First-principles data

When the gas-phase dissociation HfMeCl2 → HfMeCl + Cl is calculated with B2GP-PLYP-D3(BJ)//ωB97X-D3(BJ) (remark: not checked against measurements), the bond dissociation energy D_0 is 5.30 eV.
When the gas-phase dissociation NiH(dmap) → Ni(dmap) + H (dmap: 1-dimethylamino-2-propoxo) is calculated with r²SCAN-D4//ωB97X-D3(BJ) (remark: not checked against measurements), the bond dissociation energy D_0 is 3.01 eV.
When the dissociation of gaseous SnCl4(NH3) into SnCl4 and NH3 is calculated with B2GP-PLYP-D3(BJ)//ωB97X-D3(BJ) (remark: not checked against measurements), the bond dissociation energy D_0 is 0.61 eV.
We ran CCSD(T)//ωB97X-D3(BJ) on the gas-phase dissociation AsH2(OMe) → AsH(OMe) + H (remark: not checked against measurements) and found that its bond dissociation energy D_0 is 2.98 eV.